Calculated properties

the reaction CO2* → CO* + O* on Al-terminated NiAl(100) was studied in rev-vdW-DF2, where its dTS(O-C), breaking bond equals 2.17 Å, its magnitude of the imaginary vibrational wavenumber at the saddle point, slab kept rigid equals 168 cm^-1, its net QTAIM charge on the adsorbate in the transition state equals -2.52 e and its ΔZPE‡ (forward) equals -0.07 eV.